DFT results

r2SCAN+rVV10 run on H-terminated Si₀.₅Ge₀.₅(001)-(2×1), pseudomorphically strained to Si (−2.0%), reaction H* + H* → H2(g) (recombinative desorption) at the two atoms of one dimer (Si-H and Ge-H), surface cell area 2.36 nm² (remark: one random arrangement of the alloy; other bonds change too; the surface rearranged as it relaxed) finished: R(H-H) in the transition-state geometry, new bond = 1.03 angstrom, R(Si-H) in the transition-state geometry, bond broken = 1.64 angstrom, R(Ge-H) in the transition-state geometry, bond broken = 2.13 angstrom, lower bound on ν‡ (imaginary mode, absolute value) = 950 cm^-1
r2SCAN+rVV10 run on H-covered Si(001)-2×1, calculated in a cell of four dimers, reaction H* + H* → H2(g) (recombinative desorption) at neighbouring atoms of two dimers in one row (Si-H and Si-H), surface cell area 1.18 nm² finished: R(H-H) in the transition-state geometry, new bond = 0.80 angstrom, transition-state interatomic distance of the Si–H bond broken in the reaction, smaller of two values = 2.26 angstrom, R(Si-H) in the transition-state geometry, longer of the two bonds broken = 2.27 angstrom, lower bound on ν‡ (imaginary mode, absolute value) = 350 cm^-1